Computed values

CsGdS2 [R-3m], neutral Gd vacancy, 28-atom cell
functional: HSE
theoretical largest spacing between adjacent energy levels near the Fermi level: 2.581 eV
theoretical gap between the highest occupied and lowest unoccupied levels: 0.098 eV
cell spin magnetic moment: 39 μ_B
highest spin magnetic moment among all atomic sites: 7.016 μ_B

C14 Laves phase Cr2Ti, Pt atom occupying a Cr lattice site (6-fold site), on 1 of 24 sublattice sites
functional: r²SCAN
a-axis lattice constant: 4.814 Å
unit-cell parameter c: 7.991 Å
average bond length at the dopant site (6 nearest neighbors): 2.514 Å
volume change per atom: 0.927 %

CuAu3Ag2Zn8 [Pm]
functional: WC
N(E) within ~0.4 eV of EF: 0.247 states/eV per atom

Pb3CdS2Se2 [R3m], Cl substituting for S (next to 3 Cd and 3 Pb), 1 in 8
functional: GGA-PBEsol
theoretical largest spacing between adjacent energy levels near the Fermi level: 0.388 eV
theoretical gap between the highest occupied and lowest unoccupied levels: 0.000 eV

Cu5PdY6 [Cmmm, orthorhombic]
functional: BEEF-vdW
N(E) within ~0.4 eV of EF: 0.726 states/eV per atom

Sc4Se3Si [I4/mmm, tetragonal]
functional: GGA-PBEsol
volume per atom: 19.7 Å³ per atom

MoRuRhCo [Pm], neutral Co-on-Mo antisite (site 1 of 2), 32-atom cell, from the pure elements
functional: GGA-PBEsol
remark: doubtful: the cells may be in different spin or electronic states, so their differences needn't come from the stated change
energy of formation: 1.52 eV

GaMg2 [P-62m, hexagonal]
functional: PET-OMAD-S (machine-learned potential)
ΔEf: -0.15 eV/atom
expt.: GaMg2 (P-62c): formation enthalpy = -27.2 kJ/mol, or -0.0941 eV/atom (derived from measured fusion and liquid mixing enthalpies, fusion and mixing calorimetry)

α-Cu3V2O8 [P-1], Sb substituting for V, 1 in 4
functional: PBEsol+DMFT
long-time d-shell moment in the paramagnet (maximum over sites): 0.858 μ_B
instantaneous d-shell moment (maximum over sites): 0.948 μ_B

Au2Ge2La [P4/nmm, tetragonal], neutral O in an interstitial position, 40-atom supercell, referenced to the pure elements
functional: HSE
remark: doubtful: it includes the strain energy of another functional's geometry
energy of formation: -1.76 eV

O4RuTi [P2_1/c, monoclinic]
functional: TM
N(E) within ~0.4 eV of EF: 0.552 states/eV per atom

monoclinic C5V6 [C2/m, monoclinic], neutral missing C atom (site 2 of 3), supercell of 33 atoms, under vanadium-rich conditions
functional: GGA-PBEsol
energy of formation: 0.12 eV